[r2SCAN] zinc-blende InP, S–H defect pair (S(P)–H(i)), charge 0, atom: P with 4 In at 2.53 to 2.57 Å, 3.1 Å from the defect: P Bader charge q (ground state) = -0.81 e, P Bader charge variation ΔQ with respect to the perfect lattice = 0.01 e
[r2SCAN] zinc-blende GaP, O–vacancy defect pair (O(P)–v(Ga)), charge -2, atom: P with 3 Ga at 2.31 to 2.32 Å, 2.1 Å from the defect: P Bader charge q (ground state) = -0.69 e, P Bader charge variation ΔQ with respect to the perfect lattice = 0.11 e